{"compound": "CdS", "space_group": "#186", "system": "same cell size and shape as CdSe", "method": "DFT (PBEsol)", "C33 [GPa]": 64.71, "C44 [GPa]": 17.20, "ν (Hill average)": 0.247, "polycrystalline P-wave velocity [km/s]": 3.685, "S-wave velocity of the polycrystalline material [km/s]": 2.136, "θD from elastic constants [K]": 231.8, "experimental value": "unstrained CdS (P63mc): Poisson's ratio = 0.38, Debye temperature = 210 K (300 K); unstrained CdS (hexagonal, P63mc): C33 = 94.1 GPa (single crystal, 298 K); unstrained CdS (hexagonal, class 6mm, P63mc): C44 = 15 GPa; unstrained CdS (hexagonal, point group 6mm, P63mc): longitudinal speed of sound = 4500 m/s (single crystal, extensional mode); unstrained CdS (wurtzite, P63mc): transverse speed of sound = 1.84 km/s"}
{"compound": "MgO", "space_group": "P42/mnm", "system": "on the lattice of ZnO", "method": "DFT (PBEsol)", "C33 [GPa]": 211.7, "C44 [GPa]": 42.40, "ν (Hill average)": 0.379, "experimental value": "unstrained MgO (rock salt, Fm-3m): Poisson's ratio = 0.18 (293 K)"}